* wurtzite gallium nitride, Fe-on-Ga substitution complexed with interstitial N, charge 0, spin 2, about Cs symmetry, nucleus: N with 1 N at 1.31 Å, 1 Fe at 1.77 Å and 1 Ga at 1.86 Å, part of the defect, 1.77 Å from the atom with the most spin: DFT-HSE06 principal component of A(¹⁴N) with the smallest absolute value 0.94 MHz, ¹⁴N A-tensor eigenvalue of intermediate magnitude -3.99 MHz, largest-magnitude principal component of the nitrogen-14 hyperfine interaction 12.8 MHz, core contribution to A_iso(¹⁴N) -1.91 MHz
* wurtzite aluminum nitride, Mg-on-Al substitution complexed with an Y-on-Al substitution, charge +1, spin 1, about C1 symmetry, nucleus: N with 2 Al at 1.88 to 1.91 Å, 1 Mg at 2.10 Å and 1 Y at 2.19 Å, with the most spin: DFT-HSE06 principal component of A(¹⁴N) with the smallest absolute value -2.32 MHz, ¹⁴N A-tensor eigenvalue of intermediate magnitude -4.63 MHz, largest-magnitude principal component of the nitrogen-14 hyperfine interaction 45.9 MHz, core contribution to A_iso(¹⁴N) -17.5 MHz